At the r²SCAN level, La5RhSn2 (space group Pbam) shows an average partial charge on lanthanum by Bader partitioning of 1.17 e, an average partial charge on rhodium by Bader partitioning of -2.05 e and an average partial charge on tin by Bader partitioning of -1.91 e.